DFT results

We ran rev-vdW-DF2 on the reaction RhCp(CO)2(g) + 11/8 O2(g) → Rh(s) + 3/4 CpH(g) + 5/4 CO2(g) + 2 CO(g) + 1/4 H2O(g) (remark: this method missed its lab check, putting depositions too far uphill) and found that its ZPE-uncorrected reaction energy (electronic energies only) is -4.34 eV, its ΔG at 200 °C with each gas at 1 bar is -5.64 eV, its ΔG at 300 °C with each gas at 1 bar is -5.89 eV and its ΔG at 400 °C with each gas at 1 bar is -6.14 eV.
When the reaction 2 Ni(acac)2(g) + 7 Al(CH3)3(g) + 13/2 H2(g) → Ni2Al3(s) + 4 Al(acac)(CH3)2(g) + 13 CH4(g) (acac: acetylacetonate) is calculated with rev-vdW-DF2 (remark: this method missed its lab check, putting depositions too far uphill), the ZPE-uncorrected reaction energy (electronic energies only) is -20.79 eV, the ΔG at 200 °C with each gas at 1 bar is -19.04 eV, the ΔG at 300 °C with each gas at 1 bar is -18.92 eV and the ΔG at 400 °C with each gas at 1 bar is -18.76 eV.